Pt/a-HfO2/Pt junction with (111)-oriented electrodes, Hf atom (bonded to 6 O at 2.05 to 2.44 Å and 2 Pt at 2.99 to 3.43 Å; 3.0 Å into the amorphous HfO2 from the electrode's outer plane) in a stack / LAK ΔSCF on r2SCAN geometries (remark: atoms' shifts narrowly missed their lab check; one small model of the interface; the stack has a lower, rebuilt form; the shift's zero is unsure by a few tenths of an eV; the frozen core made Hf's shifts 21% too large in test molecules) / Hf 4f XPS chemical shift referenced to the average binding energy of amorphous HfO2 sites 3 to 5.5 Å from the metal: -0.05 eV
an N vacancy near the interface of SiO2 on GaN(1-100), 0.6 Å into the GaN from interface 2, at a site bonded to 3 Ga + 1 Si / HSE06 (remark: one site in one model; a metastable level; the defect moves or rebonds away from this site; includes a wider rearrangement of the stack; not converged with the cell's size; this method missed its lab check; includes rebonding) / vertical charge transition level above the GaN VBM (charge +3 → +2): 3.13 eV / reorganization energy in the final charge state, q = +3 → +2: 1.52 eV / vertical charge transition level above the GaN VBM (charge +2 → +3): 0.21 eV / reorganization energy in the final charge state, q = +2 → +3: 1.40 eV / ΔQ (+3/+2): 9.6 amu^½ Å
GaP (F-43m), Zn_Ga at the Ga core of the 90° Shockley partial dislocation, Burgers vector 1/6⟨112⟩, line along ⟨110⟩, glide plane (111), core structure: glide set, with the double-period reconstruction, one defect per 15.4 Å of line / HSE06 on r2SCAN geometries (remark: the same calculation in r2SCAN missed its lab check in Si; includes the potential of a charged line, which depends on the cell) / defect–dislocation binding energy at EF = EV + 0.75 eV, positive for attraction: 0.87 eV / defect–dislocation binding energy at EF = EV + 1.72 eV, positive for attraction: -0.06 eV
HfZrO4 (Pc), N on O's site, polar orthorhombic phase, Hf and Zr in alternate (001) planes, charge +2, spin 1/2, on the O site with 2 Hf and 1 Zr at a mean 2.11 Å, about C1 symmetry, nucleus: O with 2 Zr at 2.05 to 2.16 Å and 1 Hf at 2.10 Å, 2.57 Å from the atom with the most spin / HSE06 / l = 1 component of the spin population in the atom's PAW sphere: 0.027 electrons
solid Cd(C8H20N2)(hfac)2 (C8H20N2 has SMILES CCN(C)CCN(C)CC), molecular crystal in P21/c with Z = 4 in the primitive cell, ordered approximant of a disordered structure / rev-vdW-DF2 / d_avg(Cd–O): 2.324 angstrom / d_avg(Cd–N): 2.366 angstrom / min. intermol. H-H dist.: 2.15 angstrom / smallest intermolecular F–H separation: 2.41 angstrom / min. intermol. F-F dist.: 2.72 angstrom
clean monoclinic HfO2(001), ordered monolayer of the phosphonic acid C10H6F17O3P (R-PO(OH)2 → RPO3H* + H*, R = 1H,1H,2H,2H-perfluorodecyl, H* on a surface anion) / BEEF-vdW on rev-vdW-DF2 geometries (remark: not checked against measurements; a small difference, which magnifies errors; at one density or more, protons moved, so the layer isn't quite the equation's product; at one density or more, includes a rearrangement of the surface; at one density or more, the reference surface relaxed to a lower form) / reaction energy per additional molecule as coverage goes from 1.90 to 2.53 nm⁻² (negative if favourable): -2.6 eV
the reaction Me-amd* → CH3NC(CH3)NCH2* + H* on Ru(10-15), Me-amd: N,N'-dimethylacetamidinate / optB88-vdW//rev-vdW-DF2 (remark: the same calculation in rev-vdW-DF2 missed its lab check) / intrinsic activation energy of the surface step, from the adsorbed reactant: 0.77 eV
amorphous form of InGaZnO4, O atom (neighbours Zn at 1.89 Å (which has 3 O), In at 2.04 Å (6 O), In at 2.13 Å (5 O); 3.41 Å from the defect) at an O vacancy holding one H (charge 0; as H on metal; the missing O was bonded to 1 In, 1 Ga and 1 Zn; nearest metals In at 1.9 Å, Zn at 2.0 Å, Ga at 2.3 Å, In at 2.8 Å and In at 3.5 Å) / HSE06 on r2SCAN geometries (remark: a learned potential made the glass; it may ionize in a larger cell; this form is never the stable one in HSE06) / atomic s spin population ρs in the PAW sphere: 0.007 electrons / p contribution to the atom's net spin in its projector augmented-wave (PAW) sphere: 0.036 electrons
CH3C(O)CHC(CH2)O/Rh(111) / r2SCAN+rVV10//rev-vdW-DF2 (remark: the same calculation in rev-vdW-DF2 missed its lab check; the slab's lower magnetic state isn't used) / formation energy E_f with respect to gaseous CH4, H2O and H2: 4.65 eV
gaseous GaH3(PMe3), name: trihydrido(trimethylphosphine)gallium / ωB97M-V//ωB97X-D3(BJ) (remark: the ion is at best metastable) / Ga(4p) character of the attached electron's orbital after anion fragmentation: 80 % / Ga(4s) character of the attached electron's orbital after anion fragmentation: 10 % / H(1s) character of the attached electron's orbital after anion fragmentation: 7 % / RMS radius of the excess-electron orbital in the fragmented anion: 2.2 angstrom
indium-doped zinc blende AlN, 50 at.% on the cation sublattice, zero stress, one Al24In24N48 special quasirandom structure (SQS) / PBEsol (remark: not checked against measurements) / a lattice parameter: 4.672 angstrom
the reaction CH2CHCHO* → CHCHCHO* + H* on Cu(111) / harmonic transition-state theory on r2SCAN+rVV10//rev-vdW-DF2 (remark: the same calculation in rev-vdW-DF2 missed its lab check on barriers) / base-10 logarithm of the forward reaction rate constant in s⁻¹ at 200 °C: 0.8 / base-10 logarithm of the forward reaction rate constant in s⁻¹ at 300 °C: 3.0 / base-10 logarithm of the forward reaction rate constant in s⁻¹ at 400 °C: 4.6 / log10 of the reverse rate constant in s⁻¹ at 300 °C, per site at unit coverages: 6.4 / log10 γ at 300 °C, γ = reaction probability per gas-surface collision: -3.7